DFT results

formula & system & theory & remark & result \\
\hline
amorphous InGaZnO4 of low density (4.75 g/cm³) & O atom (bonded to 3 In; 2.96 Å from the defect) at interstitial H (charge -1; as a hydroxyl; nearest metals Zn at 2.3 Å, In at 2.6 Å, In at 2.7 Å, In at 2.8 Å and Ga at 2.9 Å) & r2SCAN meta-GGA & such values missed their lab check; a learned potential made the glass; metals trap two of the electrons, and in HSE06 such forms are almost never as stable as charge +1; includes a lasting rearrangement of the glass & electric quadrupole coupling constant C_Q of the O-17 nucleus 5.17 MHz; electric-field-gradient (EFG) asymmetry η 0.64 \\
amorphous In-Ga-Zn oxide (In:Ga:Zn = 3:1:2) & O atom (bonded to 3 In and 1 Zn; 2.76 Å from the defect) at an O vacancy holding one H (charge +1; as H on metal; the missing O was bonded to 3 In and 1 Zn; nearest metals Zn at 1.8 Å, In at 2.1 Å, In at 2.5 Å, In at 2.6 Å and Zn at 3.6 Å) & HSE06 on r2SCAN geometries & such values missed their lab check; a learned potential made the glass; the sign means little, as η is near 1 & electric quadrupole coupling constant C_Q of the O-17 nucleus -1.94 MHz \\
amorphous In2O3 & O atom (bonded to 4 In at 2.10 to 2.39 Å), defect-free, quenched sample 3 & r2SCAN meta-GGA & such values missed their lab check; a learned potential made the glass & electric quadrupole coupling constant C_Q of the O-17 nucleus 2.77 MHz; electric-field-gradient (EFG) asymmetry η 0.29 \\
amorphous In-Ga-Zn oxide (In:Ga:Zn = 2:1:1) & O atom (bonded to 2 Ga and 1 Zn at 1.88 to 1.95 Å), defect-free, quenched sample 7 & LAK on r2SCAN geometries & such values missed their lab check; a learned potential made the glass; the sign means little, as η is near 1 & electric quadrupole coupling constant C_Q of the O-17 nucleus -2.97 MHz \\
amorphous InZnO_x (In/Zn = 1/1) & O atom (bonded to 3 In and 1 Zn; 3.20 Å from the defect) at interstitial H (charge +1; as a hydroxyl; nearest metals In at 2.6 Å, In at 2.6 Å, In at 2.7 Å, In at 2.8 Å and In at 2.8 Å) & r2SCAN meta-GGA & such values missed their lab check; a learned potential made the glass; includes a lasting rearrangement of the glass & electric quadrupole coupling constant C_Q of the O-17 nucleus -2.47 MHz; electric-field-gradient (EFG) asymmetry η 0.80 \\
Ga2O3 in the amorphous phase & O atom (neighbours Ga at 1.87 Å (which has 4 O), Ga at 1.91 Å (4 O), Ga at 1.93 Å (5 O); 2.3 Å from the defect) at an O vacancy (charge +2; the missing O was bonded to 3 Ga; nearest metals Ga at 2.0 Å, Ga at 2.1 Å, Ga at 2.7 Å, Ga at 3.0 Å and Ga at 3.0 Å) & r2SCAN meta-GGA & such values missed their lab check; a learned potential made the glass & electric quadrupole coupling constant C_Q of the O-17 nucleus 6.57 MHz; electric-field-gradient (EFG) asymmetry η 0.19 \\
amorphous phase of In-Ga-Zn-O with 10:1:1 cation stoichiometry & O atom (bonded to 4 In; 2.78 Å from the defect) at interstitial H (charge -1; as H on metal; nearest metals In at 1.8 Å, In at 2.1 Å, In at 2.9 Å, In at 2.9 Å and In at 3.2 Å) & r2SCAN meta-GGA & such values missed their lab check; a learned potential made the glass; usually not the lowest form at this charge & electric quadrupole coupling constant C_Q of the O-17 nucleus -1.77 MHz; electric-field-gradient (EFG) asymmetry η 0.52 \\
amorphous phase of In-Ga-Zn-O with 4:2:3 cation stoichiometry & O atom (bonded to 4 Zn at 1.91 to 2.15 Å), defect-free, quenched sample 5 & LAK on r2SCAN geometries & such values missed their lab check; a learned potential made the glass; the sign means little, as η is near 1 & electric quadrupole coupling constant C_Q of the O-17 nucleus -2.22 MHz \\
amorphous InGaO_x (In/Ga = 3/1) & O atom (bonded to 3 In and 1 Ga; 3.09 Å from the defect) at an O vacancy holding one H (charge -1; as H on metal; the missing O was bonded to 3 In and 1 Ga; nearest metals Ga at 1.3 Å, In at 1.7 Å, In at 2.6 Å, In at 2.6 Å and In at 3.7 Å) & LAK on r2SCAN geometries & such values missed their lab check; a learned potential made the glass; metals trap two of the electrons, and in HSE06 such forms are almost never as stable as charge +1 & electric quadrupole coupling constant C_Q of the O-17 nucleus -2.69 MHz \\
amorphous GaZnO_x (Ga/Zn = 5/1) & O atom (bonded to 3 Ga at 1.91 to 2.00 Å), defect-free, quenched sample 1 & LAK on r2SCAN geometries & such values missed their lab check; a learned potential made the glass & electric quadrupole coupling constant C_Q of the O-17 nucleus 3.07 MHz \\
amorphous In-Ga-Zn oxide (In:Ga:Zn = 5:1:3) & O atom (bonded to 2 In, 1 Ga and 1 Zn; 2.69 Å from the defect) at an O vacancy holding one H (charge -1; as H on metal; the missing O was bonded to 1 Ga and 2 Zn; nearest metals In at 1.6 Å, In at 1.8 Å, Zn at 1.9 Å, Zn at 3.5 Å and In at 3.6 Å) & LAK on r2SCAN geometries & such values missed their lab check; a learned potential made the glass; it may ionize in a larger cell; metals trap two of the electrons, and in HSE06 such forms are almost never as stable as charge +1 & electric quadrupole coupling constant C_Q of the O-17 nucleus -3.06 MHz \\
amorphous phase of In-Ga-Zn-O with 5:1:6 cation stoichiometry & O atom (bonded to 1 In, 1 Ga and 2 Zn at 1.90 to 2.12 Å), defect-free, quenched sample 2 & LAK on r2SCAN geometries & such values missed their lab check; a learned potential made the glass & electric quadrupole coupling constant C_Q of the O-17 nucleus -1.12 MHz \\
amorphous phase of In-Ga-Zn-O with 1:3:2 cation stoichiometry & O atom (bonded to 1 In, 1 Ga and 1 Zn; 2.84 Å from the defect) at interstitial H (charge +1; as a hydroxyl; nearest metals Zn at 2.4 Å, Zn at 2.5 Å, In at 2.6 Å, Zn at 2.7 Å and Zn at 3.0 Å) & LAK on r2SCAN geometries & such values missed their lab check; a learned potential made the glass; the sign means little, as η is near 1 & electric quadrupole coupling constant C_Q of the O-17 nucleus 4.36 MHz \\
amorphous phase of In-Ga-Zn-O with 4:1:1 cation stoichiometry & O atom (bonded to 3 In and 1 Ga; 3.75 Å from the defect) at an O vacancy holding one H (charge -1; as H on metal; the missing O was bonded to 2 In, 1 Ga and 1 Zn; nearest metals Zn at 1.8 Å, In at 1.8 Å, Zn at 2.5 Å, In at 2.7 Å and In at 3.5 Å) & r2SCAN meta-GGA & such values missed their lab check; a learned potential made the glass; it may ionize in a larger cell; metals trap two of the electrons, and in HSE06 such forms are almost never as stable as charge +1 & electric quadrupole coupling constant C_Q of the O-17 nucleus -3.35 MHz; electric-field-gradient (EFG) asymmetry η 0.44 \\
amorphous phase of In-Ga-Zn-O with 1:1:4 cation stoichiometry & O atom (bonded to 1 In and 2 Ga; 2.98 Å from the defect) at an O vacancy (charge 0; the missing O was bonded to 1 Ga and 2 Zn; nearest metals Zn at 1.5 Å, Ga at 1.6 Å, Zn at 1.8 Å, Zn at 3.4 Å and In at 3.6 Å) & LAK on r2SCAN geometries & such values missed their lab check; a learned potential made the glass & electric quadrupole coupling constant C_Q of the O-17 nucleus 4.82 MHz \\
amorphous In-Ga oxide (In:Ga = 1:2) & O atom (bonded to 1 In and 2 Ga; 3.90 Å from the defect) at an O vacancy holding one H (charge -1; as H on metal; the missing O was bonded to 2 In and 1 Ga; nearest metals Ga at 1.5 Å, In at 2.0 Å, In at 2.4 Å, Ga at 3.0 Å and Ga at 3.4 Å) & r2SCAN meta-GGA & such values missed their lab check; a learned potential made the glass; metals trap two of the electrons, and in HSE06 such forms are almost never as stable as charge +1 & electric quadrupole coupling constant C_Q of the O-17 nucleus 5.00 MHz; electric-field-gradient (EFG) asymmetry η 0.13 \\
amorphous phase of In-Ga-Zn-O with 2:1:3 cation stoichiometry & O atom (neighbours Ga at 1.79 Å (which has 4 O), In at 2.13 Å (5 O), In at 2.17 Å (4 O); 2.68 Å from the defect) at an O vacancy (charge 0; the missing O was bonded to 1 In, 2 Ga and 1 Zn; nearest metals Ga at 1.5 Å, In at 1.9 Å, Zn at 2.0 Å, Ga at 2.4 Å and In at 3.2 Å) & HSE06 on r2SCAN geometries & such values missed their lab check; a learned potential made the glass & electric quadrupole coupling constant C_Q of the O-17 nucleus 5.27 MHz; electric-field-gradient (EFG) asymmetry η 0.64 \\
amorphous GaZnO_x (Ga/Zn = 2/1) & O atom (bonded to 1 Ga and 2 Zn; 2.38 Å from the defect) at interstitial H (charge -1; as H on metal; nearest metals Ga at 1.6 Å, Ga at 2.1 Å, Ga at 2.9 Å, Zn at 3.1 Å and Zn at 3.2 Å) & LAK on r2SCAN geometries & such values missed their lab check; a learned potential made the glass; usually not the lowest form at this charge; includes a lasting rearrangement of the glass & electric quadrupole coupling constant C_Q of the O-17 nucleus 5.12 MHz \\
amorphous phase of In-Ga-Zn-O with 1:2:1 cation stoichiometry & O atom (bonded to 3 Ga and 1 Zn; 2.78 Å from the defect) at an O vacancy (charge +2; the missing O was bonded to 3 Ga; nearest metals Ga at 2.0 Å, Ga at 2.1 Å, Ga at 2.2 Å, Zn at 2.7 Å and Zn at 3.1 Å) & HSE06 on r2SCAN geometries & such values missed their lab check; a learned potential made the glass & electric quadrupole coupling constant C_Q of the O-17 nucleus 2.24 MHz \\
amorphous GaZnO_x (Ga/Zn = 1/2) & O atom (bonded to 1 Ga and 2 Zn; 3.42 Å from the defect) at interstitial H (charge +1; as a hydroxyl; nearest metals Zn at 2.5 Å, Zn at 2.7 Å, Zn at 2.8 Å, Ga at 2.8 Å and Ga at 3.1 Å) & r2SCAN meta-GGA & such values missed their lab check; a learned potential made the glass; includes a lasting rearrangement of the glass & electric quadrupole coupling constant C_Q of the O-17 nucleus 5.15 MHz; electric-field-gradient (EFG) asymmetry η 0.02 \\
amorphous phase of In-Ga-Zn-O with 3:2:1 cation stoichiometry & O atom (bonded to 2 Ga and 1 Zn at 1.79 to 2.06 Å), defect-free, quenched sample 2 & HSE06 on r2SCAN geometries & such values missed their lab check; a learned potential made the glass & electric quadrupole coupling constant C_Q of the O-17 nucleus 4.19 MHz \\
amorphous In-Ga oxide (In:Ga = 1:1) & O atom (of a hydroxyl; neighbours Ga at 1.94 Å (which has 5 O), In at 2.18 Å (6 O), In at 2.54 Å (6 O); H at 1.022 Å; 1.02 Å from the defect) at interstitial H (charge +1; as a hydroxyl; nearest metals Ga at 2.4 Å, Ga at 2.5 Å, In at 2.5 Å, In at 2.6 Å and Ga at 3.1 Å) & HSE06 on r2SCAN geometries & such values missed their lab check; a learned potential made the glass & electric quadrupole coupling constant C_Q of the O-17 nucleus -3.46 MHz; electric-field-gradient (EFG) asymmetry η 0.35 \\
amorphous In-Ga-Zn oxide (In:Ga:Zn = 3:1:1) & O atom (bonded to 3 In at 2.09 to 2.14 Å), defect-free, quenched sample 4 & LAK on r2SCAN geometries & such values missed their lab check; a learned potential made the glass & electric quadrupole coupling constant C_Q of the O-17 nucleus 5.27 MHz \\
amorphous phase of In-Ga-Zn-O with 2:3:1 cation stoichiometry & O atom (neighbours Zn at 1.97 Å (which has 4 O), In at 2.10 Å (5 O), In at 2.29 Å (7 O), In at 2.34 Å (6 O); 2.83 Å from the defect) at interstitial H (charge -1; as H on metal; nearest metals Ga at 1.6 Å, In at 2.2 Å, Ga at 3.0 Å, Zn at 3.0 Å and Ga at 3.3 Å) & LAK on r2SCAN geometries & such values missed their lab check; a learned potential made the glass; usually not the lowest form at this charge; includes a lasting rearrangement of the glass & electric quadrupole coupling constant C_Q of the O-17 nucleus 3.61 MHz; electric-field-gradient (EFG) asymmetry η 0.22 \\
amorphous phase of In-Ga-Zn-O with 1:4:1 cation stoichiometry & O atom (bonded to 3 Ga and 1 Zn at 1.84 to 2.29 Å), defect-free, quenched sample 2 & HSE06 on r2SCAN geometries & such values missed their lab check; a learned potential made the glass; the sign means little, as η is near 1 & electric quadrupole coupling constant C_Q of the O-17 nucleus 2.95 MHz \\